DFT results

With transition-state theory on HSE06-D3(BJ)//r²SCAN+rVV10, we obtain for the reaction O-[C2H6ClSi]* + MoO2Cl2 → O-MoOCl2(O[C2H6ClSi])* at a full inhibitor layer of dichlorodimethylsilane (bound by SiMe2Cl2 + H* → SiC2H6Cl* + HCl; 3.6 per nm²), less one molecule per cell, on a-Al2O3 slab with 7.2 surface OH per nm² (at a gas pressure of 10 Pa, in a 1.11 nm² simulation cell) (remark: not checked against measurements; one patch of a glass that a learned potential made; the slab has a lower form; with estimated vibrations) an activation energy for reaction out of the adsorbed state from the Arrhenius equation at 400 °C of 1.00 eV, a base-10 logarithm of the unimolecular rate constant from the adsorbed state in s⁻¹ at 400 °C of 3.9, a log10 of the reverse rate constant in s⁻¹ at 400 °C of 2.2 and a lg(r_f / s⁻¹) per site, reverse reaction excluded, T = 400 °C of -3.2.